Task: estimate the r²SCAN result for La₃CuGe₃ in Imm2, orthorhombic (remark: without LO-TO splitting).
Answer: highest zone-center phonon 236 cm⁻¹

Task: estimate the r²SCAN result for InGaB2N4 in I-42m (at 3 GPa).
Answer: calculated smallest direct gap 2.419 eV

Task: estimate the HSE result for CaCoS₂O₈ in C2/m, monoclinic.
Answer: mean distance from the Ca site to its 10 nearest neighbours 2.733 Å

Task: estimate the MACE-MPA-0 (machine-learned potential) result for ordered Rb₁.₇₅Li₀.₂₅O in P4̄3m, cubic.
Answer: volume 25.1 Å³ per atom

Task: estimate the HSE result for RbLiMgO₂ in C2/m, monoclinic.
Answer: volume 14.0 Å³ per atom

Task: estimate the r²SCAN result for Rb₂AcBiS₄ in P2/m, monoclinic (at 2 GPa).
Answer: volume 29.6 Å³ per atom

Task: estimate the GFN1-xTB (tight binding) result for Nb₇Mo in I4/mmm, tetragonal.
Answer: elastic constant C44 47.65 GPa and Poisson's ratio (Hill average) 0.334

Q: What does GGA-PBEsol give for AuSn₂ in Pnnm, orthorhombic?
A: The calculated band gap is 0.00 eV.
When AuSn2 (Pbca) is measured, the band gap is 0 eV (a metal, no gap).

Q: What does PET-OMat-S (machine-learned potential) give for YOsGe₃ in I4mm, tetragonal?
A: The lowest optical phonon at the zone centre (negative if imaginary) is 81.23 cm⁻¹.

Q: What does MS0 give for NiWB₂ in Pm, monoclinic?
A: The volume is 9.2 Å³ per atom.

Q: What does MACE-MPA-0 (machine-learned potential) give for SrGa₂O₄ in P2₁, monoclinic?
A: The shear modulus (Hill average) is 34.51 GPa, the Young's modulus (Hill average) is 86.64 GPa, the Poisson's ratio (Hill average) is 0.255, the longitudinal speed of sound in a polycrystal is 4.811 km/s, the transverse speed of sound in a polycrystal is 2.759 km/s and the elastic Debye temperature is 368.1 K.

Task: estimate the PET-OMat-S+D3(BJ) (machine-learned potential) result for Cd6Hg2Se5Te3 in P3m1 (remark: without LO-TO splitting).
Answer: highest zone-center phonon 188 cm⁻¹

Task: estimate the HSE result for ordered Ge₀.₆₂₅Si₀.₃₇₅ in R3m, rhombohedral (+1.2% uniaxial strain along [11-20]) (remark: without LO-TO splitting).
Answer: highest zone-center phonon 415 cm⁻¹

Q: What does HISS give for Ta₁₀ZrV in C2/m, monoclinic?
A: The calculated band gap is 0.00 eV.

Q: What does HSE give for Sn₂Ge₃S₂Se₃ in R3m, rhombohedral?
A: The calculated smallest direct gap is 0.508 eV.

Q: What does HSE give for TiVCSi in P3̄m1, trigonal (remark: doubtful: it includes the strain energy of another functional's geometry)?
A: The formation energy is -0.79 eV per atom.